Calculated properties

Compound, Case, Functional, Remark, in-plane IR intensity per cell (x + y) [km/mol]
α-cristobalite SiO2(101) with 4.9 single silanols per nm², "band of the umbrella of CH3 bonded to N (4 modes per cell) at the reacting site after the step O-Mo(NMe2)3* → O-MoH(NMe2)2* + MeN=CH2 (earlier: Mo(NMe2)4 binds at O-H and loses NMe2 as HNMe2), 1.6 nm² cell", PBEsol, "not checked against measurements; the product may have lower forms; rough, from few k-points", 17